Calculated properties

We ran HSE06 on an N dangling bond (backed by three Ga) with Se in place of the N near the interface of SiO2 on the polar faces of Al0.25Ga0.75N (1.1 Å into the Al0.25Ga0.75N from interface 2, the N face, (000-1), of Al0.25Ga0.75N against SiO2) (remark: one site in one model; shallow levels aren't counted; the defect moves or rebonds away from this site) and found that its preferred charge state in the p-type limit (Fermi level at the Al0.25Ga0.75N VBM) is 2 e and its q(EF = E_CBM), Al0.25Ga0.75N is 0.00 e.